Calculated properties

HSE06 hybrid DFT gives a missing aluminum atom near the interface of Al0.25Ga0.75N coherently grown on GaN(0001) (4.2 Å into Al0.25Ga0.75N from interface 1, Ga-face (0001) GaN against Al0.25Ga0.75N, site bonded to 4 N) (remark: one site in one model; the defect moves or rebonds away from this site; this method missed its lab check) a vertical charge transition level above the GaN VBM (charge +4 → +3) of 0.79 eV, a Franck-Condon shift in the final state of the +4 → +3 charge transition of 0.70 eV and a mass-weighted displacement ΔQ between charge states +4 and +3 of 2.1 amu^½ Å.
HSE06 hybrid DFT gives interstitial H near the interface of Al2SiO5 on GaN(0001) (2.4 Å into the GaN from interface 2, the N face, (000-1), of GaN against Al2SiO5, bonded to 1 Ga + 1 N at charge +1, bonded to 2 Ga at charge -1) (remark: one site in one model; one charge is only metastable; this method missed its lab check; includes rebonding) a vertical charge transition level above the GaN VBM (charge 0 → +1) of 0.03 eV, a Franck-Condon shift in the final state of the 0 → +1 charge transition of 4.59 eV and a mass-weighted displacement ΔQ between charge states +1 and 0 of 7.2 amu^½ Å.
HSE06 hybrid DFT predicts that oxygen vacancy (V_O) in the vicinity of the HfO2/GaN(0001) interface (amorphous HfO2 on GaN(000-1) (N face), interface no. 2, 1.5 Å from the interface into the HfO2, site with 3 Hf nearest neighbours) (remark: one site in one model; the defect moves or rebonds away from this site; this method missed its lab check; includes rebonding) has a vertical charge transition level above the GaN VBM (charge +1 → 0) of 3.51 eV, a Franck-Condon shift in the final state of the +1 → 0 charge transition of 1.29 eV, a vertical charge transition level above the GaN VBM (charge 0 → +1) of 0.27 eV, a Franck-Condon shift in the final state of the 0 → +1 charge transition of 1.95 eV and a mass-weighted displacement ΔQ between charge states +1 and 0 of 13.1 amu^½ Å.
HSE06 hybrid DFT gives a Ga vacancy near the interface of pseudomorphic Al0.5Ga0.5N on GaN(0001) (1.6 Å into the GaN from interface 2, the N face, (000-1), of GaN against Al0.5Ga0.5N, at a site bonded to 4 N) (remark: one site in one model; a metastable level; the defect moves or rebonds away from this site; a broken-symmetry spin state; this method missed its lab check; includes rebonding) a vertical charge transition level above the GaN VBM (charge +2 → +1) of 2.57 eV, a Franck-Condon shift in the final state of the +2 → +1 charge transition of 1.77 eV and a mass-weighted displacement ΔQ between charge states +2 and +1 of 11.0 amu^½ Å.